Task: estimate the r²SCAN+rVV10 result for the reaction Ge-Ge + HF → Ge-F + H-Ge of one molecule with one Ge-Ge bond in glassy GeSe (transition state at a representative Ge–Ge bond (2.53 Å), attacked Ge environment 2 Se + 2 Ge, leaving Ge environment 2 Se + 2 Ge at 95°, 108° and 139° to the bond) (remark: a learned potential made the glass).
Answer: Bader charge of the attacked Ge 0.84 e, Bader charge of the leaving Ge 0.60 e, Bader charge of the molecule's F -0.73 e and Bader charge of the transferred H 0.05 e